Calculated properties

Within r²SCAN+rVV10, the Rb2K2OCl2(100) surface (No. 139) is found to have a surface energy of 0.27 J/m².
Within r²SCAN+rVV10, the KThCuPo3(041) surface (No. 63) (remark: may be polar) is found to have a surface energy of 0.42 J/m².
Within r2SCAN meta-GGA, the Ca8Cd7As6Se6(10-2) surface (No. 8) is found to have a surface energy of 0.57 J/m².
The (0001) surface of NiTe3 (P-3m1) (no spin) was studied in r²SCAN+rVV10, where its surface energy equals 0.28 J/m².
Within r2SCAN meta-GGA, the ZrSn3O8(010) surface (No. 31) (alternative termination) is found to have a surface energy of 1.46 J/m².
the Ba2PdH4(111) surface (No. 14) was studied in r²SCAN+rVV10, where its surface energy equals 0.64 J/m².
Within r2SCAN meta-GGA, the (010) surface of KTl3Cr2V2Cl10F2 (P1) is found to have a surface energy of 0.16 J/m².
Within r²SCAN+rVV10, the MgInSnAs3(116) surface (No. 44) is found to have a surface energy of 0.74 J/m².
Within r2SCAN meta-GGA, the Cd2OS(102) surface (No. 122) is found to have a surface energy of 0.60 J/m².
Within r2SCAN meta-GGA, the (011) surface of CdZn(NH2)F3 (P21) is found to have a surface energy of 0.48 J/m².
Within r2SCAN meta-GGA, the IrInSi3P4(11-1) surface (No. 1) (remark: may be polar) is found to have a surface energy of 1.25 J/m².
Within r²SCAN+rVV10, the In23MoSe30S6(001) surface (No. 8) is found to have a surface energy of 0.44 J/m².
Within r2SCAN meta-GGA, the (11-2) surface of Bi8In2RhIrTa4O28 (P1) (remark: may be polar) is found to have a surface energy of 0.97 J/m².
Within r²SCAN+rVV10, the LaY2S4(0001) surface (No. 166) is found to have a surface energy of 0.12 J/m².
Within r2SCAN meta-GGA, the Ni7Al(111) surface (No. 225) is found to have a surface energy of 2.07 J/m².
Within r2SCAN meta-GGA, the BaBeH2F2(001) surface (No. 62) is found to have a surface energy of 0.41 J/m².
Within r2SCAN meta-GGA, the (011) surface of Ca2As2O7 (C2/c) is found to have a surface energy of 0.76 J/m².
Within r2SCAN meta-GGA, the (100) surface of Ta6Co16Si7 (Fm-3m) is found to have a surface energy of 2.98 J/m².
Within r2SCAN meta-GGA, the Hf26N35(001) surface (No. 12) is found to have a surface energy of 1.38 J/m².
the ZnAl3SnN5(310) surface (No. 82) was studied in r2SCAN meta-GGA (remark: may be polar), where its surface energy equals 2.17 J/m².
the Co2TaAl(211) surface (No. 225) was studied in r2SCAN meta-GGA, where its surface energy equals 3.13 J/m².
Within r2SCAN meta-GGA, the CsBaSr2Mg7Al9N16(100) surface (No. 1) (remark: may be polar) is found to have a surface energy of 1.43 J/m².
the CaCu5-type YCu5(10-10) surface was studied in r2SCAN meta-GGA, where its surface energy equals 1.49 J/m².
Within r2SCAN meta-GGA, the RuAl2(10-10) surface (No. 180) is found to have a surface energy of 2.17 J/m².
the Zr3Ta8C7(0001) surface (No. 164) was studied in r2SCAN meta-GGA, where its surface energy equals 3.08 J/m².
Within r²SCAN+rVV10, the KPtVS4(001) surface (No. 136) is found to have a surface energy of 0.26 J/m².
the Ca2BeZn3P4(201) surface (No. 11) was studied in r2SCAN meta-GGA, where its surface energy equals 0.75 J/m².
Within r²SCAN+D4, the LuI2(10-13) surface (No. 164) (remark: perhaps lowered by a distortion) is found to have a surface energy of 0.22 J/m².
the WRh3(20-21) surface (No. 194) was studied in r2SCAN meta-GGA, where its surface energy equals 2.82 J/m².
the Rb31BaLaTi7O32(210) surface (No. 1) was studied in r2SCAN meta-GGA, where its surface energy equals 0.42 J/m².
the SmCo2RuB2(131) surface (No. 65) was studied in r2SCAN meta-GGA, where its surface energy equals 2.16 J/m².
the GdAgHg7Cd3Te4Se8(310) surface (No. 1) was studied in r²SCAN+rVV10, where its surface energy equals 0.30 J/m².